Simulation summary

When the recoil ejection of F from the surface of initially bare TiN(100), then modified (N replaced by 3 F: 5.6 per nm²) (0.71 nm² slab at 0 K, F launched along the outward normal from 0.02 Å below the top atom, 1 bond to substrate Ti) is calculated with PBEsol on r²SCAN geometries (remark: not checked against measurements), the E_removal (neutral F to infinite separation, unrelaxed) is 6.49 eV.
When the recoil ejection of SiHF2 from the surface of H-terminated Si(111) (one H per surface Si) after addition of 1.7 HF per nm² (whole SiHF2 group kicked along the outward surface normal, 1 Si–Si bond to the surface, group's Si atom 0.65 Å below the topmost atom, 1.15 nm² cell, 0 K) is calculated with r²SCAN+rVV10 on r²SCAN geometries (remark: the same calculation in r2SCAN missed its lab check on differences between elements' cohesive energies), the unrelaxed removal energy of neutral SiHF2 (all atoms fixed) is 3.15 eV.
We ran RPBE on r²SCAN geometries on the recoil ejection of F from the surface of F/Cu(111) at a coverage of 4.6 atoms/nm² (momentum imparted along the outward normal to the topmost atom, F, held to the surface by 3 F-Cu bonds, 0.66 nm² surface cell at 0 K) (remark: the same calculation in r2SCAN missed its lab check on differences between elements' cohesive energies) and found that its E_removal (neutral F to infinite separation, unrelaxed) is 3.59 eV.
We ran RPBE on r²SCAN geometries on the recoil ejection of Ga(OH) from the surface of rearranged form of amorphous InGaZnO4 with OH (entire Ga(OH) fragment knocked perpendicularly away from the surface, initially held by 3 Ga–O bonds with its Ga atom 2.48 Å lower than the highest atom, lateral cell area 1.16 nm², 0 K) (remark: not checked against measurements; a learned potential made the glass) and found that its unrelaxed removal energy of neutral Ga(OH) (all atoms fixed) is 7.11 eV.
When the recoil ejection of NH2 from the surface of β-Si3N4(0001) with 6.0 NH2 and 6.0 NH per nm² (kick along the outward normal to the group NH2 as a whole, which has 1 N-Si bond to the surface and whose N lies 0.86 Å below the highest atom, 1.50 nm² cell at 0 K) is calculated with r2SCAN meta-GGA (remark: not checked against measurements), the unrelaxed removal energy of neutral NH2 (all atoms fixed) is 4.78 eV.
We ran r2SCAN meta-GGA on the recoil ejection of N from the surface of bare GaN(10-10) (kick 50° from the outward normal at a random open azimuth to the N atom, which has 3 N-Ga bonds to the surface and is outermost, 0.99 nm² cell at 0 K) (remark: not checked against measurements) and found that its E_removal (neutral N to infinite separation, unrelaxed) is 6.89 eV.
We ran PBEsol on r²SCAN geometries on the recoil ejection of F from the surface of F/W(110) at a coverage of 1.2 atoms/nm² (momentum imparted along the outward normal to the topmost atom, F, held to the surface by 2 F-W bonds, 0.85 nm² surface cell at 0 K) (remark: the same calculation in r2SCAN missed its lab check on differences between elements' cohesive energies) and found that its E_removal (neutral F to infinite separation, unrelaxed) is 5.45 eV.
We ran PBEsol on r²SCAN geometries on the recoil ejection of Hf from the surface of clean monoclinic HfO2(-111) surface (Hf sitting 0.91 Å below the top atom, 6-fold coordinated to substrate O, kicked straight out along the normal, lateral cell area 1.31 nm², 0 K) (remark: not checked against measurements) and found that its E_removal (neutral Hf to infinite separation, unrelaxed) is 24.70 eV.
When the recoil ejection of Cl from the surface of Cl/Ru(0001) at a coverage of 7.9 atoms/nm² (momentum imparted along the outward normal to the topmost atom, Cl, held to the surface by 3 Cl-Ru bonds, 0.76 nm² surface cell at 0 K) is calculated with RPBE on r²SCAN geometries (remark: the same calculation in r2SCAN missed its lab check on differences between elements' cohesive energies), the E_removal (neutral Cl to infinite separation, unrelaxed) is 2.69 eV.
We ran PBEsol on r²SCAN geometries on the recoil ejection of H from the surface of H-terminated Si0.5Ge0.5(100)-(2×1) (one H per dimer atom) (momentum imparted along the outward normal to the topmost atom, H, held to the surface by 1 H-Ge bond, 1.22 nm² surface cell at 0 K) (remark: not checked against measurements) and found that its E_removal (neutral H to infinite separation, unrelaxed) is 3.16 eV.
We ran r2SCAN meta-GGA on the recoil ejection of N from the surface of clean AlN(10-10) surface (momentum imparted along the outward normal to the topmost atom, N, held to the surface by 3 N-Al bonds, 0.93 nm² surface cell at 0 K) (remark: not checked against measurements) and found that its E_removal (neutral N to infinite separation, unrelaxed) is 8.98 eV.
We ran HSE06 on r²SCAN geometries on the recoil ejection of O from the surface of rearranged form of amorphous SiO2 with F (O sitting 0.80 Å below the top atom, 2-fold coordinated to substrate Si, kicked straight out along the normal, lateral cell area 1.45 nm², 0 K) (remark: not checked against measurements; a learned potential made the glass) and found that its E_removal (neutral O to infinite separation, unrelaxed) is 9.22 eV.
We ran r2SCAN meta-GGA on the recoil ejection of N from the surface of clean NbN(100) surface (momentum imparted along the outward normal to the topmost atom, N, held to the surface by 5 N-Nb bonds, 0.78 nm² surface cell at 0 K) (remark: not checked against measurements) and found that its E_removal (neutral N to infinite separation, unrelaxed) is 7.18 eV.
When the recoil ejection of Mg from the surface of clean MgO(100) surface (Mg sitting 0.04 Å below the top atom, 5-fold coordinated to substrate O, kicked straight out along the normal, lateral cell area 1.41 nm², 0 K) is calculated with PBEsol on r²SCAN geometries (remark: not checked against measurements), the E_removal (neutral Mg to infinite separation, unrelaxed) is 10.57 eV.